First-principles data

Task: estimate the r2SCAN on HSE06 geometries result for Al_B–Al_B in h-boron nitride (at the measured lattice, charge +1, spin 1/2, about C2 symmetry, nucleus: B with 3 N at 1.42 to 1.47 Å, 2.88 Å from the atom with the most spin, mean of 2 alike) (remark: in a test radical the isotropic part was over 25% off the all-electron value).
Answer: ¹¹B isotropic HFCC -5.40 MHz and dipolar hyperfine coupling T of ¹¹B (A∥ = a_iso + 2T) 0.63 MHz